First-principles data

compound; space group; system; theory; remark; result
amorphous In-Ga-Zn-O (In:Ga:Zn = 2:1:3); -; "O atom (bonded to 2 In and 1 Zn; 3.50 Å from the defect) at interstitial H (charge -1; as a hydroxyl; nearest metals Zn at 2.5 Å, Ga at 2.7 Å, Zn at 2.7 Å, In at 2.9 Å and In at 2.9 Å)"; LAK on r2SCAN geometries; "such values missed their lab check; a learned potential made the glass; it may ionize in a larger cell; metals trap two of the electrons, and in HSE06 such forms are almost never as stable as charge +1; includes a lasting rearrangement of the glass"; C_Q(¹⁷O) 4.22 MHz
adsorbate-free Ru (0001) facet; -; C atom (bonded to H, 2 C and Pt) of intact adsorbed Pt(MeCp)Me3, coverage 0.99 per nm²; RPBE ΔSCF on r2SCAN+rVV10 geometries; "its lab check passed, but had no case like this; partly dissociated, with a bond stretched by over 18%; at best metastable, as a reacted form is lower"; C 1s BE (vs. EF, one-point calibration to experiment) 283.88 eV
a-In2O3; -; "In atom (bonded to 6 O; 3.95 Å from the defect) at an O vacancy with one H 3.3 Å away (charge -1; as H on metal; the missing O was bonded to 3 In; the metals nearest to the vacant site are In at 1.4 Å, In at 1.9 Å, In at 2.3 Å, In at 3.1 Å and In at 3.8 Å)"; LAK on r2SCAN geometries; "such values missed their lab check, which had only other elements; a learned potential made the glass; metals trap two of the electrons, and in HSE06 such forms are almost never as stable as charge +1"; ¹¹⁵In nuclear quadrupole coupling constant (C_Q) 22 MHz
amorphous In-Ga-Zn-O (In:Ga:Zn = 4:2:3); -; "In atom (bonded to 4 O and 1 H; to 4 O without the defect; 2.03 Å from the defect) at an O vacancy holding one H (charge -1; as H on metal; the missing O was bonded to 2 In and 2 Zn; nearest metals In at 1.7 Å, In at 2.1 Å, Zn at 2.3 Å, Zn at 2.3 Å and In at 3.2 Å)"; r²SCAN; "not checked against measurements; a learned potential made the glass; metals trap two of the electrons, and in HSE06 such forms are almost never as stable as charge +1; without the cell's charged background, about 0.2 eV higher per unit of positive charge; with the core hole its sign may differ"; "initial-state In 1s core-level binding energy shift relative to the In average in the defect-free film -0.42 eV; initial-state chemical shift of the In 1s XPS binding energy from the same atom's defect-free value -0.14 eV"
additional zirconium atom in the amorphous Ru50Zr50 matrix; -; relaxed from the largest voids, mean over sites; PBEsol on r2SCAN geometries; "the same calculation in r2SCAN missed its lab check; a learned potential made the glass; other atoms move most in some hops; single hops understate the barrier to diffusion"; minimum migration energy for one hop 1.23 eV
ZrSiO4; I41/amd; F on O's site next to P on Si's site, charge 0, Cs symmetry, local vibrational mode: the only one, mostly of atoms other than the defect's P and F, in a phonon gap; HSE06 at r2SCAN's lattice; its lab check passed, but had no case like this; harm. freq. 830 cm^-1
adlayer of RuCp on Al/Ru-terminated RuAl(110); -; 1.77 nm² cell; rev-vdW-DF2; "at best metastable in rev-vdW-DF2; a forced packing, past saturation"; "surface work function at 4.5 adsorbates/nm² 3.75 eV; Bader net charge per adsorbed species (mean) at 4.5/nm² -0.36 e"
the aqueous cleavage of the Ge-O bond of Ge(OH)3-OSiH3 (a cluster model of SiGe's oxide) by OH⁻; -; no further explicit waters, etchant at 1 mol/L, associative path; ωB97M-V/SMD//B3LYP-D4; "this method missed its lab check; with so few waters the barrier may be far off"; "Gibbs energy of activation at 25 °C taken as the largest increase from the reactants or any preceding minimum 41.9 kJ mol⁻¹; log10 of the Eyring rate constant per bond (s⁻¹) at 25 °C and 1 M etchant 5.5"
reaction 1/2 [NiCl2]2(g) + 5 SiH2Cl2(g) → NiSi(s) + 4 SiHCl3(g) + 3 H2(g); -; -; optB88-vdW//rev-vdW-DF2; this method missed its lab check, putting depositions too far uphill; "ΔEel for the reaction -3.54 eV; free energy change of the reaction at 200 °C, 1 bar of each gas -3.96 eV; free energy change of the reaction at 300 °C, 1 bar of each gas -4.02 eV; free energy change of the reaction at 400 °C, 1 bar of each gas -4.09 eV"
RuCp2 adsorbed on bare monoclinic ZrO2(001); -; coverage 0.93 per nm², intact; HSE06-D3//r2SCAN+rVV10; "not checked against measurements; the surface is metastable, as it has a lower form; a bond of the surface opens"; adsorption energy, defined as E(adsorbate/surface) − E(surface) − E(free adsorbate) -1.55 eV
SiH-Si bond at a vertex of a ten-atom silicon cage with H caps, as on Si(111), under aqueous H2O2/HF oxidation; -; 3 further explicit waters, etchant at 1 mol/L, its parts already together, one-step oxidation; PBE0-D3(BJ)/SMD//B3LYP-D4; this method missed its lab check; "G(reactant complex) − G(separated reactants) at 25 °C 28.0 kJ mol⁻¹; Gibbs energy of the transition state relative to the separated reactants (2 Si-O bonds form, Si-Si breaks, O-O breaks and 4 H transfers, 25 °C) 117.0 kJ mol⁻¹; G_rel of the product complex (25 °C, reference: infinitely separated reactants) -425.3 kJ mol⁻¹"
short-circuited SrRuO3/PbTiO3/SrRuO3 (001) capacitor with a tetragonal P4mm film and RuO2-terminated electrodes; -; 17 cation planes thick, ending in PbO, cubic perovskite SrRuO3 strained to fit the film, abrupt single-domain model, with La in place of all the outermost cations at its top interface, polarized away from the top interface, reached by spontaneous reversal from the opposite polarity; PBEsol on r2SCAN+rVV10 geometries; "not checked against measurements; sensitive to spin; carriers spilled into the film in r2SCAN+rVV10, so barriers and fields reflect a pinned band edge, not the interface; a band edge is near the Fermi level in r2SCAN+rVV10, so carriers may spill into the film in the reference capacitor"; shift of the top interface's electron barrier from the stoichiometric interface's (with the stoichiometric capacitor polarized the opposite way) 0.64 eV
one Br atom on free-standing monolayer 1H-WSe2 with two Se vacancies, one in each face and as close as they can be; -; -; r2SCAN+rVV10; "r2SCAN+rVV10 missed the one such barrier measured; bonds of the sheet break open; new bonds form within the sheet; an electronic state is unsure"; "E(TS) − E(sheet) − E(free atom) for passage through the sheet 0.50 eV; energy at the penetration saddle point, ½ Br2 reference 1.66 eV; ΔETS (permeation, pristine-sheet adatom reference) 1.32 eV"
amorphous Ga-Zn oxide (Ga:Zn = 1:1); -; "O atom (bonded to 2 Ga and 2 Zn; 2.67 Å from the defect) at interstitial H (charge -1; as H on metal; nearest metals Zn at 1.6 Å, Zn at 1.6 Å, Ga at 2.7 Å, Ga at 3.0 Å and Ga at 3.4 Å)"; HSE06 on r2SCAN geometries; "such values missed their lab check; a learned potential made the glass; usually not the lowest form at this charge; includes a lasting rearrangement of the glass"; C_Q(¹⁷O) -2.65 MHz
pseudomorphic Si0.5Ge0.5 layer on the Si(001) substrate; -; "Ge vacancy (charge -2; 0.7 Å into the Si0.5Ge0.5 from the interface; nearest its centre are Si at 1.0 Å, Si at 2.1 Å and Si at 2.1 Å) in a stack"; PBEsol on HSE06 geometries; "atoms' shifts narrowly missed their lab check; one small model of the interface"; "defect-induced initial-state Si 2p core-level shift for one atom 1.0 Å from the defect center 0.39 eV; defect-induced Si 2p core-level binding energy shift (initial-state approximation, mean of 2 atoms at 2.1 Å from the defect centre) -0.48 eV; defect-induced initial-state Ge 2p core-level shift for one atom 2.1 Å from the defect center -0.59 eV; defect-induced initial-state Ge 2p core-level shift for one atom 3.4 Å from the defect center -0.56 eV; defect-induced initial-state Ge 2p core-level shift for one atom 3.5 Å from the defect center -0.66 eV; defect-induced initial-state Si 2p core-level shift for one atom 3.5 Å from the defect center -0.48 eV"
gaseous Rh(acac)(CO); -; name: (acetylacetonato)(carbonyl)rhodium; G0W0@ωB97X-D3(BJ)//ωB97X-D3(BJ); not checked against measurements; "IE of occupied level 19, numbered from the top with degenerate levels merged 18.7 eV; IE of occupied level 20, numbered from the top with degenerate levels merged 19.5 eV; IE of occupied level 21, numbered from the top with degenerate levels merged 22.7 eV; IE of occupied level 22, numbered from the top with degenerate levels merged 24.1 eV; IE of occupied level 23, numbered from the top with degenerate levels merged 24.8 eV; IE of occupied level 24, numbered from the top with degenerate levels merged 31.7 eV"
amorphous In-Ga-Zn oxide (In:Ga:Zn = 4:1:1); -; "Zn atom (neighbours O at 1.91, 1.97 and 1.99 Å; H at 1.73 Å; nearest metal In at 2.95 Å; 1.73 Å from the defect) at interstitial H (charge -1; as H on metal; nearest metals Zn at 1.7 Å, In at 1.9 Å, In at 3.1 Å, Zn at 3.2 Å and In at 3.2 Å)"; r2SCAN ΔSCF; "not checked against measurements; a learned potential made the glass; usually not the lowest form at this charge; without the cell's charged background, about 0.2 eV higher per unit of positive charge"; XPS chemical shift ΔEb of the Zn 2p level relative to its mean in the defect-free film -0.26 eV
NiF2(110) surface; -; reaction Ni(PMe3)* + 2 F* → Ni vacancy + NiF2(PMe3)(g) at a top Ni atom (originally bonded to 5 F), 1.20 nm² cell; RPBE//r2SCAN+rVV10; "not checked against measurements; a structure isn't fully relaxed; another spin state is close in energy"; E_des of the etch product 2.48 eV
bare (111)-oriented Al; -; "band of the bend of CH bonded to two C and Ru (mixed with the bend of CH bonded to two C; the 3rd highest in wavenumber of 6 such; 3 modes per cell) at the reacting site after the step RuCp2 → Ru(C5H5)* + C5H5*, 1.1 nm² cell"; r2SCAN+rVV10; the product may have lower forms; contribution of the assigned motion to the band 51 %
amorphous In-Ga oxide (In:Ga = 1:5); -; "Ga atom (neighbours O at 1.81, 1.83, 1.86 and 1.88 Å; nearest metal Ga at 2.82 Å), defect-free, quenched sample 7"; HSE06 ΔSCF on r2SCAN geometries; "not checked against measurements; a learned potential made the glass"; XPS chemical shift ΔEb of the Ga 2p level relative to its mean in the defect-free film 0.12 eV
O interstitial near the polar-face interfaces of SiO2 on 4H-SiC, model 3; -; 5.6 Å into the 4H-SiC from interface 1, the Si face, (0001), of 4H-SiC against SiO2, bonded to 1 C + 2 Si at charge +2, bonded to 4 Si at charge -2; HSE06; "one site in one model; its depth differs with its charge"; "total spin moment in charge state +2 0.00 μ_B; closest-neighbor bond length of the O atom, to C, charge state +2 1.320 Å; intrinsic atomic orbital (IAO) partial charge of O in charge state +2 -0.50 e"
a-InGaZnO4; -; "O atom (neighbours Ga at 1.94 Å (which has 5 O), Zn at 1.97 Å (4 O), In at 2.20 Å (5 O), In at 2.33 Å (4 O); 2.62 Å from the defect) at an O vacancy with one H 2.5 Å away (charge 0; as H on metal; the missing O was bonded to 2 In and 2 Zn; the metals nearest to the vacant site are In at 2.3 Å, Zn at 2.4 Å, Zn at 2.4 Å, In at 2.8 Å and Zn at 2.9 Å)"; HSE06 on r2SCAN geometries; "a learned potential made the glass; it may ionize in a larger cell; this form is never the stable one in HSE06"; "s-orbital spin population in the atom's PAW sphere 0.012 electrons; p-projected spin density integrated over the atomic PAW sphere 0.039 electrons"
(0001)-cut slab of B4 (wurtzite, P63mc) GaN with 6 cationic layers and vacuum on both sides; -; 2×2 cell, with 2 × (Cl⁻ added on the positive face and H⁺ added on the negative face) per 35 Å² cell; r2SCAN+rVV10; not checked against measurements; "cation Bader charge averaged over cation layer 1 (layer 1 at the positive polar face) 1.60 e; cation Bader charge averaged over cation layer 2 (layer 1 at the positive polar face) 1.62 e; cation Bader charge averaged over cation layer 3 (layer 1 at the positive polar face) 1.63 e; cation Bader charge averaged over cation layer 4 (layer 1 at the positive polar face) 1.63 e; cation Bader charge averaged over cation layer 5 (layer 1 at the positive polar face) 1.63 e; cation Bader charge averaged over cation layer 6 (layer 1 at the positive polar face) 1.64 e"
Ni(CO)4* ⟶ Ni(CO)3* + CO* on Al/Ni-terminated NiAl(110) with a CH3 areal density of 5.3 per nm²; -; 0.94 nm² cell; harmonic transition-state theory on optB88-vdW//rev-vdW-DF2; "the same calculation in rev-vdW-DF2 missed its lab check on clean surfaces' barriers; any barrier to entering the layer is left out; may be too fast, as any rise to the separated fragments isn't counted"; log10 of the reactive sticking probability at 300 °C, assuming no blocking by the layer 0.0